First-principles data

SbAsN2, sheet; DFT-PBE; E_vac − E_VBM 4.88 eV
Sn4SeTe3 (R-3m); PET-OMAD-S (machine-learned potential); enthalpy of formation -0.33 eV/atom
YPt3B (R-3m); DFT-PBEsol; min. optical phonon freq. at Γ (imag. as negative) -127.7 cm^-1
SrGeO3 (R32), at 15 GPa; DFT (LDA); electron effective mass m* 0.37 m_e
Fe2Ni3Ag3 (P4mm); EAM (force field) (remark: doubtful: it relaxed to a cell whose proportions differ from the given one's by over 8%; without LO-TO splitting); maximum zone-center phonon frequency (no LO-TO splitting) 254 cm^-1
BaPbTi2O6 (I4mm), +2% equibiaxial strain in (110), other strain components zero; DFT-PBE (remark: without LO-TO splitting); maximum zone-center phonon frequency (no LO-TO splitting) 788 cm^-1
Li2N2S3O3 (C2), uniaxial strain ∥ [100]: +2%; DFT-r2SCAN; electron effective mass m* 2.11 m_e
CuH4CoO4 (P-1); rVV10; volume 8.3 Å³/atom
paraelectric LiNbO3, -3% equibiaxial strain in (11-20), other strain components zero; PET-OMAD-S (machine-learned potential); energy difference ΔE with respect to the unstrained lattice 22.44 meV per atom; mean in-plane stress σ_∥ (positive = tensile) -12.11 GPa
Hf6GaPb (Pm-3); revPBE; N(E) within ~0.2 eV of E_F 1.039 states/eV per atom
TiWO5 (I4mm); DFT-r2SCAN; density 4.244 g/cm^3; mean nearest-neighbour distance 1.849 Å; lattice parameter along the a axis 5.144 Å; unit cell dimension c 9.217 Å; mean Ti-site bond distance (CN = 5) 1.887 Å
Hf2SSe3, 2D form, strained +1.5% along both in-plane axes; DFT-PBE; mean nearest-neighbour distance 2.642 Å; thickness excluding van der Waals radii 3.206 Å; smallest first-neighbour distance of sulfur 2.565 Å; distance from sulfur to the furthest atom in its first coordination sphere 2.568 Å
LiNb2O4 (Fd-3m); RPBE; N(E) within ~0.4 eV of E_F 0.430 states/eV per atom
Zn6Sb3As (R-3m); LAK (remark: doubtful); N(E) within ~0.2 eV of E_F 0.259 states/eV per atom
AsSbSe3 (Pnma); PBEsol+D3(BJ)-ATM; m_h* (harmonic average over directions) 0.574 m_e
K2PtH6 (Fm-3m), +2.4% biaxial strain in the (110) plane; DFT-PBE; calculated band gap E_g 3.93 eV